hexagonal YPd$_2$Al (P6$_3$/mmc) by DFT (r2SCAN) -> bulk elastic modulus 113 GPa
Bi3CuO6 (P2/m) by DFT (r2SCAN) -> bulk elastic modulus 93 GPa
tetragonal ordered V$_2$Ga$_{2.5}$Al$_{0.5}$ (P4/m) by DFT (r2SCAN) -> bulk elastic modulus 122 GPa
monoclinic LaSc$_3$S$_6$ (P2$_1$/m) by DFT (r2SCAN) -> bulk elastic modulus 82 GPa
tetragonal Mg$_2$TiSn (P4/mmm) by DFT (r2SCAN) -> bulk elastic modulus 67 GPa
orthorhombic ZrCrMn (Imma) by DFT (r2SCAN) -> bulk elastic modulus 85 GPa
orthorhombic LiMo$_2$O$_5$(AsO$_4$) (Pmmn) by DFT (r2SCAN) -> bulk elastic modulus 58 GPa
Ba3SrPa2O9 (C2) by DFT (r2SCAN) -> bulk elastic modulus 102 GPa
orthorhombic ErAl (Pbcm) by DFT (r2SCAN) -> bulk elastic modulus 71 GPa
tetragonal ZrTiPdAg (P4mm) by DFT (r2SCAN) -> bulk elastic modulus 125 GPa
hexagonal Y$_{10}$Si$_3$Sb$_3$ (P$\bar{6}$2m) by DFT (r2SCAN) -> bulk elastic modulus 73 GPa
tetragonal MgZrBi$_2$ (P4/mmm) by r²SCAN+rVV10 -> bulk elastic modulus 69 GPa
tetragonal Y$_2$CoIr$_3$P$_4$ (P$\bar{4}$m2) by DFT (r2SCAN) -> bulk elastic modulus 182 GPa
Ba3Mg8Zn3 (Immm) by DFT (r2SCAN) -> bulk elastic modulus 26 GPa
TiNi5Al4 (P4/mmm) by DFT (r2SCAN) -> bulk elastic modulus 175 GPa
SrSc2O4 (C2/c) by DFT (r2SCAN) -> bulk elastic modulus 135 GPa